compound, system, functional, remark, result
"amorphous HfO2 with 6.7 OH per 100 Å², then with 5.0 OH per 100 Å² replaced by Cl", "recoil ejection of HfCl from the surface, centre-of-mass kick of 13.25 eV on HfCl along the outward normal, anchored by 3 Hf-O and 2 Hf-Cl bonds, Hf lying 2.36 Å under the highest atom, 1.19 nm² cell, 0 K, one trajectory", r2SCAN molecular dynamics, "may be off, as the trajectory didn't conserve energy well; a learned potential made the glass", net potential-energy increase ΔEp after 14.8 fs 1.37 eV; net potential-energy increase ΔEp after 32.8 fs 3.95 eV; net potential-energy increase ΔEp after 52.3 fs 6.02 eV; net potential-energy increase ΔEp after 79.23 fs 7.28 eV; net potential-energy increase ΔEp after 115.23 fs 9.34 eV; net potential-energy increase ΔEp after 154.23 fs 9.77 eV
Si(100)-(2×1):F with one F per dimer Si atom, "one impact of a neutral 25 eV Cl atom, normal incidence aimed 1.31 Å from one Si and 0.63 Å from another, these lying 2.5 Å and 3.9 Å below the top respectively, slab at 0 K, host's highest atom as depth zero with negative values above it", r2SCAN molecular dynamics, "one trajectory, not a mean", net potential-energy increase ΔEp after 33.2 fs -0.97 eV; net potential-energy increase ΔEp after 38.6 fs 0.10 eV; net potential-energy increase ΔEp after 62.6 fs 10.99 eV; net potential-energy increase ΔEp after 125.6 fs 16.24 eV; net potential-energy increase ΔEp after 237.1 fs 10.17 eV; net potential-energy increase ΔEp after 343.9 fs 10.04 eV